First-principles data

amorphous SiO2 with 4.1 OH per nm², C atom (in a molecule with no bond to the surface; bonded to 2 H, N and C; one of 3 alike) of intact adsorbed NEt3, coverage 0.69 per nm² / HSE06 ΔSCF on r2SCAN+rVV10 geometries (remark: not checked against measurements; one small patch, and a learned potential made the glass; the surface is metastable, as it has a lower form; at best metastable, as a reacted form is lower) / core-level C 1s binding-energy shift (relative to C bonded to 2 H, N and C in gaseous NEt3): 0.24 eV
bare monoclinic HfO2(001), C atom (in C5H7O2; bonded to O and 2 C; one of 2 alike) of reacted acetylacetone (enol) (split into C5H7O2 (on Hf) and H (on O)), coverage 0.95 per nm² / r2SCAN ΔSCF on r2SCAN+rVV10 geometries (remark: not checked against measurements; the surface is metastable, as it has a lower form; other products may be lower; less sure, as electrons probably drifted into a level that the hole pulls down) / C 1s photoelectron peak shift on the binding-energy scale, measured from C bonded to O and 2 C in Hacac vapour with heavy neighbours 1.31, 1.38 and 1.49 Å away: 0.26 eV / final-state (screening) part of the C 1s shift (relative to C bonded to O and 2 C in gaseous Hacac, 1.31, 1.38 and 1.49 Å from its heavy neighbours): -1.42 eV
Ru(0001) slab with H adatoms in threefold fcc sites at full monolayer coverage, C atom (in C4H10AlO; bonded to H, O and 2 C) of reacted AlMe2(OiPr) (split into C4H10AlO (on Ru) and CH4 (with H from the slab, with no bond to the surface)), areal coverage of 0.99 per square nanometer / PBEsol ΔSCF on r2SCAN+rVV10 geometries (remark: not checked against measurements; other products may be lower) / core-level C 1s binding-energy shift (relative to C bonded to H, O and 2 C in gaseous AlMe2(OiPr), after adding the adsorbate-free surface's work function): -0.94 eV
amorphous Al2O3 with 7.2 OH per nm², C atom (bonded to 3 H and C) of intact adsorbed butanal, coverage 0.90 per nm² / r2SCAN ΔSCF on r2SCAN+rVV10 geometries (remark: not checked against measurements; one small patch, and a learned potential made the glass; the surface is metastable, as it has a lower form) / core-level C 1s binding-energy shift (relative to C bonded to 3 H and C in gaseous butanal): -0.13 eV / initial-state part of the C 1s shift (relative to C bonded to 3 H and C in gaseous butanal): 0.72 eV / final-state (screening) part of the C 1s shift (relative to C bonded to 3 H and C in gaseous butanal): -0.85 eV